DFT results

When ordered Sn0.5Ge0.5C3 (P3m1) is calculated with PET-MAD-S 1.6 (machine-learned potential), the bulk modulus is 200 GPa.